1. gas-phase dissociative electron attachment e⁻ + ZrEtCl → ZrCl + C2H5⁻: PBE0-D3(BJ)//ωB97X-D3(BJ) (remark: not checked against measurements; a ground state's spin is unsure) thermochemical threshold at 0 K 3.28 eV
2. dissociative electron capture by gaseous AuCl(C$_{2}$H$_{4}$) to give Au(C$_{2}$H$_{4}$) + Cl⁻: r2SCAN-D4//ωB97X-D3(BJ) (remark: not checked against measurements) thermochemical threshold at 0 K 1.01 eV
3. the gas-phase dissociative electron attachment e⁻ + BiI2 → BiI⁻ + I: B2GP-PLYP-D3(BJ)//ωB97X-D3(BJ) (remark: not checked against measurements; a ground state's spin is unsure) thermochemical threshold at 0 K 0.05 eV
4. electron ionization of gaseous YCl$_{3}$(CO) with neutral loss of YCl$_{3}$ to leave CO⁺ and 2 free electrons: B2GP-PLYP-D3(BJ)//ωB97X-D3(BJ) (remark: not checked against measurements) thermochemical threshold at 0 K 14.69 eV
5. the gas-phase dissociative ionization e⁻ + Al(O2CH)3 → Al(O2CH)2⁺ + O2CH + 2 e⁻: CCSD(T)//ωB97X-D3(BJ) (remark: not checked against measurements) thermochemical threshold at 0 K 12.23 eV
6. gas-phase ion-pair formation e⁻ + Nb(O)Me → NbMe⁺ + O⁻ + e⁻: B2GP-PLYP-D3(BJ)//ωB97X-D3(BJ) (remark: not checked against measurements) thermochemical threshold at 0 K 13.06 eV
7. gas-phase dissociative ionization e⁻ + B(allyl)Cl2 → BCl2 + allyl⁺ + 2 e⁻: ωB97M-V//ωB97X-D3(BJ) (remark: not checked against measurements) thermochemical threshold at 0 K 11.90 eV
8. the gas-phase dissociative electron attachment e⁻ + InF2(OH) → InF2 + OH⁻: CCSD(T)//ωB97X-D3(BJ) (remark: not checked against measurements) thermochemical threshold at 0 K 1.72 eV
9. gas-phase ion-pair formation e⁻ + LaH(OMe)2 → LaH(OMe)⁺ + OCH3⁻ + e⁻: r2SCAN-D4//ωB97X-D3(BJ) (remark: not checked against measurements) thermochemical threshold at 0 K 8.32 eV
10. the gas-phase ion-pair formation e⁻ + CH2=CMeCOOMe → CH3OC(O)CCH2⁺ (rearranged) + CH3⁻ + e⁻, parent molecule: methyl methacrylate: r2SCAN-D4//ωB97X-D3(BJ) (remark: not checked against measurements) thermochemical threshold at 0 K 12.24 eV
11. dissociative electron capture by gaseous SiClI to give SiCl + I⁻: ωB97M-V//ωB97X-D3(BJ) (remark: not checked against measurements) thermochemical threshold at 0 K -0.01 eV
12. gas-phase dissociative electron attachment e⁻ + nPrNH2 → CH3CH2CH2NH⁻ + H, parent molecule: propylamine: B2GP-PLYP-D3(BJ)//ωB97X-D3(BJ) (remark: not checked against measurements) thermochemical threshold at 0 K 3.55 eV